Calculated properties

the gas-phase dissociative electron attachment e⁻ + Fe(C2Me2)(CO)4 → Fe(CO)4⁻ + MeC≡CMe (C2Me2: 2-butyne) was studied in PBE0-D3(BJ)//ωB97X-D3(BJ) (remark: not checked against measurements; the double hybrid and the other functionals disagree), where its minimum energy thermochemically required for the reaction at 0 K equals -1.14 eV.

the gas-phase dissociative ionization e⁻ + Sb(OH)(OiPr)2 → Sb(OH)(OiPr) + OiPr⁺ (rearranged) + 2 e⁻ was studied in ωB97M-V//ωB97X-D3(BJ) (remark: not checked against measurements), where its minimum energy thermochemically required for the reaction at 0 K equals 8.93 eV.

Within ωB97M-V//ωB97X-D3(BJ), the gas-phase ion-pair formation e⁻ + YCl2(NHtBu) → YCl(NHtBu)⁺ (rearranged) + Cl⁻ + e⁻ (remark: not checked against measurements) is found to have a minimum energy thermochemically required for the reaction at 0 K of 7.36 eV.

the gas-phase ion-pair formation e⁻ + SnH2(NMe2)2 → SnH2(NMe2)⁻ + NMe2⁺ (rearranged) + e⁻ was studied in ωB97M-V//ωB97X-D3(BJ) (remark: not checked against measurements), where its minimum energy thermochemically required for the reaction at 0 K equals 6.33 eV.

the gas-phase dissociative ionization e⁻ + Sn(nBu)Cl2 → SnCl2⁺ + nBu + 2 e⁻ was studied in CCSD(T)//ωB97X-D3(BJ) (remark: not checked against measurements), where its minimum energy thermochemically required for the reaction at 0 K equals 10.91 eV.

the gas-phase dissociative electron attachment e⁻ + SnH3(NHtBu) → SnH3⁻ + NHtBu was studied in CCSD(T)//ωB97X-D3(BJ) (remark: not checked against measurements), where its minimum energy thermochemically required for the reaction at 0 K equals 1.07 eV.

Within PBE0-D3(BJ)//ωB97X-D3(BJ), the gas-phase ion-pair formation e⁻ + PdF(acac) → Pd(acac)⁺ + F⁻ + e⁻ (acac: acetylacetonato) (remark: not checked against measurements) is found to have a minimum energy thermochemically required for the reaction at 0 K of 7.71 eV.

the gas-phase dissociative electron attachment e⁻ + P(NEtMe)2(OH) → P(NEtMe)2 + OH⁻ was studied in r2SCAN-D4//ωB97X-D3(BJ) (remark: not checked against measurements), where its minimum energy thermochemically required for the reaction at 0 K equals 2.33 eV.

Within B2GP-PLYP-D3(BJ)//ωB97X-D3(BJ), the gas-phase dissociative electron attachment e⁻ + InCl2(iPr-amd) → InCl(iPr-amd)⁻ + Cl (iPr-amd: N,N'-diisopropylacetamidinato) (remark: not checked against measurements) is found to have a minimum energy thermochemically required for the reaction at 0 K of 1.83 eV.

the gas-phase dissociative ionization e⁻ + Hf(vinyl)(NMe2)3 → Hf(NMe2)3⁺ + C2H3 + 2 e⁻ was studied in ωB97M-V//ωB97X-D3(BJ) (remark: not checked against measurements), where its minimum energy thermochemically required for the reaction at 0 K equals 9.20 eV.

the gas-phase dissociative electron attachment e⁻ + Y(OH)(OEt)2 → Y(OH)(OEt) + OEt⁻ was studied in B2GP-PLYP-D3(BJ)//ωB97X-D3(BJ) (remark: not checked against measurements), where its minimum energy thermochemically required for the reaction at 0 K equals 3.13 eV.

Within ωB97M-V//ωB97X-D3(BJ), electron-impact ion-pair formation MoCl$_{5}$(THF) → MoCl$_{4}$(THF)⁺ + Cl⁻ in the gas phase (thf: tetrahydrofuran) (remark: not checked against measurements) is found to have a minimum energy thermochemically required for the reaction at 0 K of 6.22 eV.

Within PBE0-D3(BJ)//ωB97X-D3(BJ), the gas-phase dissociative electron attachment e⁻ + YCp2H → YCpH⁻ + Cp (remark: not checked against measurements) is found to have a minimum energy thermochemically required for the reaction at 0 K of 3.94 eV.

Within r2SCAN-D4//ωB97X-D3(BJ), the gas-phase ion-pair formation e⁻ + TeCl(NHtBu) → Te(NHtBu)⁺ + Cl⁻ + e⁻ (remark: not checked against measurements; a ground state's spin is unsure) is found to have a minimum energy thermochemically required for the reaction at 0 K of 6.61 eV.

the gas-phase dissociative electron attachment e⁻ + Te(NEt2)(OH) → Te(NEt2) + OH⁻ was studied in CCSD(T)//ωB97X-D3(BJ) (remark: not checked against measurements), where its minimum energy thermochemically required for the reaction at 0 K equals 1.00 eV.

Within CCSD(T)//ωB97X-D3(BJ), the gas-phase ion-pair formation e⁻ + SiCl2(NEt2) → SiCl2⁻ + NEt2⁺ (rearranged) + e⁻ (remark: not checked against measurements) is found to have a minimum energy thermochemically required for the reaction at 0 K of 6.24 eV.